crystal & space group & system & functional & remark & electron affinity [eV] & lab value \\
\hline
WMoTe4 & Pmma & sheet, 2 layers & rev-vdW-DF2 & - & 3.98 & - \\
clinopyroxene MgGeO3 & C2/c & (001) surface, 10.2 Å film & vdW-DF2 & - & 4.08 & - \\
SnHfSr2O6(100) surface & I4/m, #87 & thickness t = 5.7 Å & PBEsol & - & 2.49 & - \\
BiSbSeTe2 & R3m, #160 & ultrathin sheet, layer number N = 1 & PBE+D4 & doubtful & 4.39 & - \\
12R-lead(II) iodide & - & ultrathin sheet, 3 monolayers & PBE+D3 & - & 3.79 & - \\
c-silicon(111) surface & - & 12.6 Å slab, dangling bonds saturated with H & r²SCAN & - & 3.72 & - \\
orthorhombic perovskite SZO(001) surface & Pnma, #62 & thickness t = 5.8 Å & PBEsol & - & 1.98 & - \\
W3S5Te & Cm, #8 & ultrathin sheet, layer number N = 1 & HSE06@PBE & doubtful & 3.06 & - \\
chromium(III) oxychloride (CrOCl) & - & ultrathin sheet & PBEsol & - & 4.88 & - \\
AlGaP2(11-20) surface & R3m, #160 & thickness t = 11.6 Å & HSEsol & - & 4.27 & - \\
karrooite (magnesium dititanate) & - & (001) face, thickness t = 15.2 Å & PBE & - & 3.94 & - \\
SnSSe & P3m1, #156 & ultrathin sheet, 2 monolayers & PBE+D3 & - & 5.72 & - \\
In2NAs(11-20) surface & P3m1, #156 & thickness t = 7.7 Å & revPBE & - & 4.20 & - \\
layered perovskite TiLaLiO4(100) surface & - & thickness t = 9.4 Å & PBE & - & 2.67 & - \\
Mo2TeSSe2 & - & ultrathin sheet & HSE06@PBE & - & 3.48 & - \\
Cr2Si2TeS5 & - & sheet & LDA & not the ground state; doubtful & 4.70 & - \\
GeBi2Te4 & R-3m & sheet, 2 layers & HSE06 & - & 4.14 & - \\
Ga2TeSe & Cm, #8 & ultrathin sheet, layer number N = 1 & LDA & doubtful & 3.72 & - \\
ScLiTe2(11-20) surface & R3m, #160 & thickness t = 9.2 Å & PBE & - & 3.92 & - \\
rhombohedral bismuth(III) selenide & R-3m, #166 & ultrathin sheet, layer number N = 1 & r²SCAN & - & 4.93 & - \\
alpha-quartz SiO2 & P3221 & (0001) surface, 7.4 Å film & HSE06@PBE & - & 4.42 & SiO2 (amorphous): electron affinity 0.9 eV (300 K, approximate) \\
HgCdSSe(11-20) surface & R3m, #160 & thickness t = 8.6 Å & HSE06 & - & 4.41 & - \\
indium(I) iodide (InI) & Cmcm, #63 & ultrathin sheet, 2 monolayers & HSE06@PBE & - & 2.89 & - \\
SrFCl(11-20) surface & P63/mmc, #194 & thickness t = 6.2 Å & PBEsol & - & 1.42 & - \\
3C-silicon carbide(110) surface & - & 6.2 Å slab, dangling bonds saturated with H & RPBE & - & 2.44 & - \\
Al2NP(11-20) surface & P3m1, #156 & thickness t = 8.7 Å & PBE & - & 3.96 & - \\
antimony triselenide (Sb2Se3) & Pnma, #62 & ultrathin sheet, 3 monolayers & LDA & - & 4.48 & Sb2Se3 (Pnma): electron affinity 4.15 eV \\
wurtzite beryllium oxide(10-10) surface & P63mc, #186 & thickness t = 7.0 Å & PBE0@PBE & - & 0.81 & BeO (P63mc): electron affinity 1.5 eV \\
aluminum oxide (Al2O3) & - & (100)-oriented slab, t ≈ 12 Å, outermost Al atoms replaced with Ga & PBEsol & - & 3.49 & - \\
MgZnCl4 & P2/m & sheet, 2 layers & PBEsol+D3(BJ) & - & 3.57 & - \\
Ca4SiGe(101) surface & P4/mmm, #123 & thickness t = 12.3 Å & PBEsol & - & 2.23 & - \\
Ga5AlN6 & P31m & (10-10) surface, 14.4 Å film & PW91 & - & 3.85 & - \\